Simulation summary

gaseous As(OH)⁺, doublet, cation of: hydroxoarsenic; ωB97X-D3(BJ); harmonic frequency ω_1 (of 3 modes, lowest first): 808 cm^-1; harmonic frequency ω_2 (of 3 modes, lowest first): 901 cm^-1; harmonic frequency ω_3 (of 3 modes, lowest first): 3702 cm^-1
amorphous SiO2 surface with 4.1 OH groups per nm², band of the O-H stretch of hydrogen-bonded OH bonded to Si (the higher in wavenumber of 2 such; 2 modes per cell), 1.5 nm² cell; HSE06-D3(BJ) (remark: such values missed their lab check in r2SCAN+rVV10; one small patch, and a learned potential made the glass); ω_harm (intensity-weighted mean): 3670 cm^-1
bare AlN(10-10), band of the umbrella of CH3 bonded to Si (mixed with the umbrella of CH3 bonded to Al and Si; 2 modes per cell) at the reacting site after the step SiMe3(NMe2) → SiMe3* + NMe2*, 0.9 nm² cell; rev-vdW-DF2 (remark: the product may have lower forms); ω_harm (intensity-weighted mean): 1233 cm^-1
zinc-blende Si0.5Ge0.5, B_{Ge}, an ordered alloy, charge -1, Td symmetry, local vibrational mode: the 2nd highest of 2, 3-fold degenerate, in a phonon gap; PBEsol at r2SCAN's lattice (remark: its lab check passed, but had no case like this); harmonic mode frequency ω (64-site supercell, Brillouin zone sampled at one point): 281 cm^-1
clean silicon (100) surface with p(2×2) dimer buckling, band of the symmetric Si-C stretch of CH3 bonded to Si (one mode per cell) at the reacting site after the step SiMe3(NMe2) → SiMe3* + NMe2*, 1.2 nm² cell; r2SCAN+rVV10 (remark: the product may have lower forms); harm. freq.: 621 cm^-1; harmonic vibrational frequency upon H-to-D isotopic substitution: 556 cm^-1
beta-Si3N4, Ti_{Si}–B_{Si} complex, charge -1, Cs symmetry, local vibrational mode: the 2nd highest of 3, in a phonon gap; PBEsol at r2SCAN's lattice (remark: its lab check passed, but had no case like this); harm. freq.: 821 cm^-1
4H-SiC, Si_{C}–Cl_{C} complex, 4H polytype, charge +1, Cs symmetry, local vibrational mode: the 3rd highest of 3, mainly a stretch of Si-Si, in a phonon gap; RPBE at r2SCAN's lattice (remark: its lab check passed, but had no case like this; the structure may be metastable in r2SCAN); harm. freq.: 631 cm^-1
hydroxylated α-Al2O3(0001) slab bearing 15.3 bridging OH per square nanometer of surface, band of the symmetric Si-C stretch of CH3 bonded to Si (one mode per cell) at the reacting site after the step O-H* + SiMe3(NMe2) → O-SiMe3* + HNMe2, 1.4 nm² cell; rev-vdW-DF2 (remark: such values missed their lab check in r2SCAN+rVV10; the product may have lower forms); harm. freq.: 628 cm^-1